## a-Ga-Zn-O (cation ratio Ga:Zn = 5:1), Ga atom (bonded to 4 O; 3.26 Å from the defect) at interstitial H (charge -1; as a hydroxyl; nearest metals Ga at 2.4 Å, Ga at 2.5 Å, Ga at 2.6 Å, Ga at 3.1 Å and Ga at 3.2 Å)
r²SCAN results
remark: not checked against measurements; a learned potential made the glass; metals trap two of the electrons; includes a lasting rearrangement of the glass; without the cell's charged background, about 0.2 eV higher per unit of positive charge; with the core hole its sign may differ
initial-state Ga 1s core-level binding energy shift relative to the Ga average in the defect-free film: 0.22 eV
Ga 1s binding energy shift in the initial-state approximation, relative to the same atom without the defect: -0.01 eV